First-principles data

crystal	space group	theory	result
lanthanum platinum nitride (La6Pt2N)	P21/c, #14	DFT-r2SCAN	mean atomic volume 29 A^3/atom
vanadium carbide (V4C3)	Cmmm, #65	DFT-r2SCAN	ΔEf -0.6 eV per atom